At the r²SCAN level, monoclinic (P21/c) HfO2 with Mg on 6.25% of the cation sites and Nb on 12.5% of the cation sites (stress-free, one quasi-random Hf26Nb4Mg2O64 cell) (remark: not checked against measurements) shows an E − E_Pca2_1 of -73.2 meV per formula unit. At the r2SCAN+rVV10 level, ZrO<sub>2</sub>:Sr,Mo (6.25 and 6.25 cat%, respectively) in the monoclinic P21/c phase (no applied stress, one SQS realization with cell contents Zr<sub>28</sub>Sr<sub>2</sub>Mo<sub>2</sub>O<sub>64</sub>) (remark: not checked against measurements) shows an E − E_Pca2_1 of -12.9 meV per formula unit. At the r2SCAN+rVV10 level, Sr/Ta co-doped tetragonal HfO<sub>2</sub> (P42/nmc) with 6.25% Sr and 12.5% Ta on the cation sites (no applied stress, one SQS realization with cell contents Hf<sub>26</sub>Ta<sub>4</sub>Sr<sub>2</sub>O<sub>64</sub>) (remark: this method missed its lab check; the tetragonal cell is distorted, and is tetragonal only on average) shows an E − E_Pca2_1 of 13.6 meV per formula unit. At the r2SCAN+rVV10 level, ZrO<sub>2</sub>:Sc,V (3.12 and 3.12 cat%, respectively) in the monoclinic P21/c phase (no applied stress, one SQS realization with cell contents Zr<sub>30</sub>ScVO<sub>64</sub>) (remark: not checked against measurements) shows an E − E_Pca2_1 of -30.2 meV per formula unit. According to r2SCAN+rVV10, HfO<sub>2</sub>:Mg,Mo (6.25 and 6.25 cat%, respectively) in the monoclinic P21/c phase (no applied stress, one SQS realization with cell contents Hf<sub>28</sub>Mg<sub>2</sub>Mo<sub>2</sub>O<sub>64</sub>) (remark: not checked against measurements) has an E − E_Pca2_1 of -36.8 meV per formula unit. According to GGA-PBEsol, tetragonal (P42/nmc) HfO2 with Ba on 6.25% of the cation sites and Ta on 12.5% of the cation sites (stress-free, one quasi-random Hf26Ta4Ba2O64 cell) (remark: the same calculation in r2SCAN+rVV10 missed its lab check; the tetragonal cell is distorted, and is tetragonal only on average) has an E − E_Pca2_1 of 18.0 meV per formula unit. According to r2SCAN+rVV10, Y/H co-doped Hf<sub>0.5</sub>Zr<sub>0.5</sub>O<sub>2</sub> (antipolar o-phase, Pbca, 3.12% Y on cation sites, 1.56% H on anion sites) (no applied stress, one SQS realization with cell contents Zr<sub>16</sub>Hf<sub>15</sub>YO<sub>63</sub>H) (remark: not checked against measurements) has an E − E_Pca2_1 of -13.7 meV per formula unit. According to DFT-LDA, monoclinic (P21/c) HfO2 with Al on 6.25% of the cation sites and H on 3.12% of the anion sites (stress-free, one quasi-random Hf30Al2O62H2 cell) (remark: not checked against measurements) has an E − E_Pca2_1 of -38.4 meV per formula unit. According to GGA-PBEsol, Sc/P co-doped tetragonal HfO<sub>2</sub> (P42/nmc) with 3.12% Sc and 3.12% P on the cation sites (no applied stress, one SQS realization with cell contents Hf<sub>30</sub>ScPO<sub>64</sub>) (remark: the same calculation in r2SCAN+rVV10 missed its lab check) has an E − E_Pca2_1 of -2.4 meV per formula unit. At the r2SCAN+rVV10 level, tetragonal (P42/nmc) HfO2 with Al on 6.25% of the cation sites and V on 6.25% of the cation sites (stress-free, one quasi-random Hf28Al2V2O64 cell) (remark: this method missed its lab check; the tetragonal cell is distorted, and is tetragonal only on average) shows an E − E_Pca2_1 of -15.4 meV per formula unit. At the DFT-LDA level, tetragonal (P42/nmc) Hf<sub>0.25</sub>Zr<sub>0.75</sub>O<sub>2</sub>:Ba with Ba at a cation-site fraction of 6.25% and compensating V_O at an O-site fraction of 3.12% (no applied stress, one SQS realization with cell contents Zr<sub>23</sub>Hf<sub>7</sub>Ba<sub>2</sub>O<sub>62</sub>) (remark: the same calculation in r2SCAN+rVV10 missed its lab check; the tetragonal cell is distorted, and is tetragonal only on average) shows an E − E_Pca2_1 of -11.8 meV per formula unit. According to HSE06 on r2SCAN+rVV10 geometries, t-HfO<sub>2</sub> (space group P42/nmc) with 3.12% of the anion sites occupied by Se (fully relaxed Hf<sub>32</sub>O<sub>62</sub>Se<sub>2</sub> supercell) (remark: the same calculation in r2SCAN+rVV10 missed its lab check; the tetragonal cell is distorted, and is tetragonal only on average) has an E − E_Pca2_1 of 32.6 meV per formula unit. According to HSE06 on r2SCAN+rVV10 geometries, monoclinic (P21/c) Hf0.25Zr0.75O2 with Y on 6.25% of the cation sites and compensating vacancies on 1.56% of the O sites (stress-free, one quasi-random Zr23Hf7Y2O63 cell) (remark: not checked against measurements) has an E − E_Pca2_1 of -59.5 meV per formula unit. At the HSE06 on r2SCAN+rVV10 geometries level, antipolar orthorhombic Pbca Hf<sub>0.5</sub>Zr<sub>0.5</sub>O<sub>2</sub> with cation fractions of 6.25% strontium and 12.5% tantalum (no applied stress, one SQS realization with cell contents Hf<sub>13</sub>Zr<sub>13</sub>Ta<sub>4</sub>Sr<sub>2</sub>O<sub>64</sub>) (remark: not checked against measurements) shows an E − E_Pca2_1 of -6.4 meV per formula unit. According to r²SCAN, tetragonal (P42/nmc) ZrO2 with Y on 6.25% of the cation sites and V on 6.25% of the cation sites (stress-free, one quasi-random Zr28Y2V2O64 cell) (remark: the same calculation in r2SCAN+rVV10 missed its lab check) has an E − E_Pca2_1 of -32.4 meV per formula unit. At the r²SCAN level, tetragonal (P42/nmc) Hf<sub>0.5</sub>Zr<sub>0.5</sub>O<sub>2</sub> co-doped with Al on 6.25% and Ti on 3.12% of the cation sites, with compensating vacancies on 1.56% of the O sites (no applied stress, one SQS realization with cell contents Zr<sub>15</sub>Hf<sub>14</sub>Al<sub>2</sub>TiO<sub>63</sub>) (remark: the same calculation in r2SCAN+rVV10 missed its lab check; the tetragonal cell is distorted, and is tetragonal only on average) shows an E − E_Pca2_1 of -11.6 meV per formula unit. According to r²SCAN, orthorhombic antipolar Hf<sub>0.25</sub>Zr<sub>0.75</sub>O<sub>2</sub> (space group No. 61, Pbca) containing strontium on 6.25% of its cation sites and charge-balancing oxygen vacancies on 3.12% of its O sites (no applied stress, one SQS realization with cell contents Zr<sub>23</sub>Hf<sub>7</sub>Sr<sub>2</sub>O<sub>62</sub>) (remark: not checked against measurements) has an E − E_Pca2_1 of -17.9 meV per formula unit. According to GGA-PBEsol, monoclinic (P21/c) ZrO<sub>2</sub> with Al on 12.5% of the cation sites and compensating vacancies on 3.12% of the O sites, with the dopants filling adjacent cation planes in turn, normal to the polar phase's a axis (fully relaxed Zr<sub>28</sub>Al<sub>4</sub>O<sub>62</sub> supercell) (remark: not checked against measurements; the polar phase is strongly distorted) has an E − E_Pca2_1 of -62.5 meV per formula unit. According to r2SCAN+rVV10, antipolar orthorhombic (Pbca) HfO2 with La on 12.5% of the cation sites and compensating vacancies on 3.12% of the O sites, with the dopants clustered on neighbouring sites (stress-free, Hf28La4O62 cell) (remark: not checked against measurements; the polar phase is strongly distorted) has an E − E_Pca2_1 of -17.5 meV per formula unit. At the r²SCAN level, tetragonal P42/nmc Hf<sub>0.75</sub>Zr<sub>0.25</sub>O<sub>2</sub> with Ti substituting 6.25% of the cations (no applied stress, one SQS realization with cell contents Hf<sub>23</sub>Zr<sub>7</sub>Ti<sub>2</sub>O<sub>64</sub>) (remark: the same calculation in r2SCAN+rVV10 missed its lab check) shows an E − E_Pca2_1 of 49.1 meV per formula unit. At the HSE06 on r2SCAN+rVV10 geometries level, nonpolar orthorhombic Pbcn Hf<sub>0.5</sub>Zr<sub>0.5</sub>O<sub>2</sub> co-doped with 6.25% Al on the cation sublattice and 3.12% Cl on the anion sublattice (no applied stress, one SQS realization with cell contents Hf<sub>15</sub>Zr<sub>15</sub>Al<sub>2</sub>O<sub>62</sub>Cl<sub>2</sub>) (remark: not checked against measurements) shows an E − E_Pca2_1 of -6.0 meV per formula unit. At the r2SCAN+rVV10 level, ZrO<sub>2</sub>:Ba,Nb (3.12 and 6.25 cat%, respectively) in the monoclinic P21/c phase (no applied stress, one SQS realization with cell contents Zr<sub>29</sub>Nb<sub>2</sub>BaO<sub>64</sub>) (remark: not checked against measurements) shows an E − E_Pca2_1 of -26.7 meV per formula unit. According to HSE06 on r2SCAN+rVV10 geometries, ZrO<sub>2</sub>:Ca,Ta (6.25 and 12.5 cat%, respectively) in the monoclinic P21/c phase (no applied stress, one SQS realization with cell contents Zr<sub>26</sub>Ta<sub>4</sub>Ca<sub>2</sub>O<sub>64</sub>) (remark: not checked against measurements) has an E − E_Pca2_1 of -71.9 meV per formula unit. According to r²SCAN, centrosymmetric orthorhombic (Pbcn) Hf<sub>0.5</sub>Zr<sub>0.5</sub>O<sub>2</sub> with Y dopants on 6.25% and W dopants on 3.12% of the metal sites (no applied stress, one SQS realization with cell contents Zr<sub>15</sub>Hf<sub>14</sub>Y<sub>2</sub>WO<sub>64</sub>) (remark: not checked against measurements) has an E − E_Pca2_1 of 41.4 meV per formula unit. At the GGA-PBEsol level, centrosymmetric orthorhombic (Pbcn) HfO<sub>2</sub> with Al dopants on 3.12% and P dopants on 3.12% of the metal sites (no applied stress, one SQS realization with cell contents Hf<sub>30</sub>AlPO<sub>64</sub>) (remark: not checked against measurements; a more distorted form of the stress-free polar phase is lower) shows an E − E_Pca2_1 of 32.5 meV per formula unit. According to GGA-PBEsol, tetragonal (P42/nmc) ZrO<sub>2</sub> co-doped with Y on 3.12% and Gd on 3.12% of the cation sites, with compensating vacancies on 1.56% of the O sites (no applied stress, one SQS realization with cell contents Zr<sub>30</sub>YGdO<sub>63</sub>) (remark: the same calculation in r2SCAN+rVV10 missed its lab check) has an E − E_Pca2_1 of -2.0 meV per formula unit. At the r2SCAN+rVV10 level, orthorhombic antipolar Hf<sub>0.25</sub>Zr<sub>0.75</sub>O<sub>2</sub> (space group No. 61, Pbca) containing magnesium on 6.25% of its cation sites and charge-balancing oxygen vacancies on 3.12% of its O sites (no applied stress, one SQS realization with cell contents Zr<sub>23</sub>Hf<sub>7</sub>Mg<sub>2</sub>O<sub>62</sub>) (remark: not checked against measurements) shows an E − E_Pca2_1 of -11.6 meV per formula unit. At the DFT-LDA level, monoclinic Hf<sub>0.25</sub>Zr<sub>0.75</sub>O<sub>2</sub>, space group P21/c, doped with aluminum (6.25% of cation sites) and containing 1.56% compensating oxygen vacancies (no applied stress, one SQS realization with cell contents Zr<sub>23</sub>Hf<sub>7</sub>Al<sub>2</sub>O<sub>63</sub>) (remark: not checked against measurements) shows an E − E_Pca2_1 of -34.4 meV per formula unit. At the DFT-LDA level, P21/c Hf<sub>0.75</sub>Zr<sub>0.25</sub>O<sub>2</sub> with 6.25% of the cations replaced by Si (no applied stress, one SQS realization with cell contents Hf<sub>23</sub>Zr<sub>7</sub>Si<sub>2</sub>O<sub>64</sub>) (remark: not checked against measurements) shows an E − E_Pca2_1 of -40.8 meV per formula unit. At the GGA-PBEsol level, centrosymmetric orthorhombic (Pbcn) Hf<sub>0.5</sub>Zr<sub>0.5</sub>O<sub>2</sub> with Sr dopants on 6.25% and Nb dopants on 12.5% of the metal sites (no applied stress, one SQS realization with cell contents Hf<sub>13</sub>Zr<sub>13</sub>Nb<sub>4</sub>Sr<sub>2</sub>O<sub>64</sub>) (remark: not checked against measurements) shows an E − E_Pca2_1 of 43.2 meV per formula unit. According to r2SCAN+rVV10, Ga/P co-doped tetragonal Hf<sub>0.5</sub>Zr<sub>0.5</sub>O<sub>2</sub> (P42/nmc) with 3.12% Ga and 3.12% P on the cation sites (no applied stress, one SQS realization with cell contents Hf<sub>15</sub>Zr<sub>15</sub>GaPO<sub>64</sub>) (remark: this method missed its lab check) has an E − E_Pca2_1 of -28.8 meV per formula unit. At the r2SCAN+rVV10 level, orthorhombic antipolar Hf<sub>0.25</sub>Zr<sub>0.75</sub>O<sub>2</sub> (space group No. 61, Pbca) containing lanthanum on 12.5% of its cation sites and charge-balancing oxygen vacancies on 3.12% of its O sites (no applied stress, one SQS realization with cell contents Zr<sub>21</sub>Hf<sub>7</sub>La<sub>4</sub>O<sub>62</sub>) (remark: not checked against measurements; the polar phase is strongly distorted) shows an E − E_Pca2_1 of 0.9 meV per formula unit.